{"formula": "lithium lanthanum gold oxide LiLa4AuO8", "sg": "#65", "case": "p-type carriers", "xc": "r²SCAN + SOC", "600 K Seebeck coefficient when doped to 1e+18 carriers per cubic centimeter [uV/K]": 768, "600 K Seebeck coefficient when doped to 1e+19 carriers per cubic centimeter [uV/K]": 570, "600 K Seebeck coefficient when doped to 1e+20 carriers per cubic centimeter [uV/K]": 371, "600 K Seebeck coefficient when doped to 1e+21 carriers per cubic centimeter [uV/K]": 175}
{"formula": "Mg2BN2Br", "sg": "#15", "case": "p-type carriers", "xc": "r²SCAN + SOC", "600 K Seebeck coefficient when doped to 1e+18 carriers per cubic centimeter [uV/K]": 746, "600 K Seebeck coefficient when doped to 1e+19 carriers per cubic centimeter [uV/K]": 548, "600 K Seebeck coefficient when doped to 1e+20 carriers per cubic centimeter [uV/K]": 351, "600 K Seebeck coefficient when doped to 1e+21 carriers per cubic centimeter [uV/K]": 162}
{"formula": "Li2Pd intermetallic", "sg": "#191", "case": "p-type carriers", "xc": "r²SCAN + SOC", "remark": "The undoped crystal's own electrons and holes change the coefficient by 10 μV/K or more up to 10²¹ per cm³ at 300 K, up to 10²¹ at 600 K and up to 10²¹ at 900 K, and the second set's often at heavier doping and lower temperature too. Those values, of which some even have their sign reversed, hang on the overlap, and on giving electrons and holes the same relaxation time. HSE06 gives these bands no gap", "600 K Seebeck coefficient when doped to 1e+18 carriers per cubic centimeter [uV/K]": -7, "600 K Seebeck coefficient when doped to 1e+19 carriers per cubic centimeter [uV/K]": -7, "600 K Seebeck coefficient when doped to 1e+20 carriers per cubic centimeter [uV/K]": -7, "600 K Seebeck coefficient when doped to 1e+21 carriers per cubic centimeter [uV/K]": -7}
{"formula": "SiO2", "sg": "#14", "case": "p-type carriers", "xc": "r²SCAN + SOC", "600 K Seebeck coefficient when doped to 1e+18 carriers per cubic centimeter [uV/K]": 766, "600 K Seebeck coefficient when doped to 1e+19 carriers per cubic centimeter [uV/K]": 568, "600 K Seebeck coefficient when doped to 1e+20 carriers per cubic centimeter [uV/K]": 371, "600 K Seebeck coefficient when doped to 1e+21 carriers per cubic centimeter [uV/K]": 189}
{"formula": "zinc indium aluminum selenide ZnInAlSe4", "sg": "#82", "case": "n-type conduction", "xc": "r²SCAN + SOC", "600 K Seebeck coefficient when doped to 1e+18 carriers per cubic centimeter [uV/K]": -378, "600 K Seebeck coefficient when doped to 1e+19 carriers per cubic centimeter [uV/K]": -192, "600 K Seebeck coefficient when doped to 1e+20 carriers per cubic centimeter [uV/K]": -75}
{"formula": "calcium palladium telluride CaPdTe", "sg": "#194", "case": "p-type carriers", "xc": "HSE06 + SOC", "600 K Seebeck coefficient when doped to 1e+18 carriers per cubic centimeter [uV/K]": 126, "600 K Seebeck coefficient when doped to 1e+19 carriers per cubic centimeter [uV/K]": 178, "600 K Seebeck coefficient when doped to 1e+20 carriers per cubic centimeter [uV/K]": 92}
{"formula": "BaSrBiSbO6", "sg": "#146", "case": "p-type carriers", "xc": "r²SCAN + SOC", "600 K Seebeck coefficient when doped to 1e+18 carriers per cubic centimeter [uV/K]": 723, "600 K Seebeck coefficient when doped to 1e+19 carriers per cubic centimeter [uV/K]": 525, "600 K Seebeck coefficient when doped to 1e+20 carriers per cubic centimeter [uV/K]": 327, "600 K Seebeck coefficient when doped to 1e+21 carriers per cubic centimeter [uV/K]": 132}
{"formula": "KVO2(SeO4)·3H2O", "sg": "#4", "case": "n-type conduction", "xc": "HSE06 + SOC", "600 K Seebeck coefficient when doped to 1e+18 carriers per cubic centimeter [uV/K]": -779, "600 K Seebeck coefficient when doped to 1e+19 carriers per cubic centimeter [uV/K]": -581, "600 K Seebeck coefficient when doped to 1e+20 carriers per cubic centimeter [uV/K]": -382, "600 K Seebeck coefficient when doped to 1e+21 carriers per cubic centimeter [uV/K]": -182}